Formula  Case  Theory  Remark  Result
amorphous SiO<sub>2</sub> surface with 4.1 OH groups per nm²  band of the Si-O stretch of OH bonded to Si (mixed with the motion of the slab's own bonds; the lower in wavenumber of 2 such; 4 modes per cell) at the reacting site before the step O-H* + SiMe3(OEt) → O-SiMe2(OEt)* + CH4, A<sub>cell</sub> = 1.5 nm²  rev-vdW-DF2  such values missed their lab check in r2SCAN+rVV10; one small patch, and a learned potential made the glass  intensity-weighted band center in the harmonic approximation 935 cm-1
SiHI<sub>2</sub>_ad on the Si termination of tetragonal WSi<sub>2</sub>(112) already bearing F adatoms at an areal density of 14.5 nm⁻²  lateral cell area: 1.24 nm²  rev-vdW-DF2  this method missed its lab check on clean surfaces; the surface itself rearranges; the layer rearranges into a higher form than its reference, and a lower one may exist; the layer has a lower arrangement that the search missed; may include a further rebuilding of the surface  formation energy referenced to gas-phase HI, SiH<sub>4</sub> and H<sub>2</sub> -1.98 eV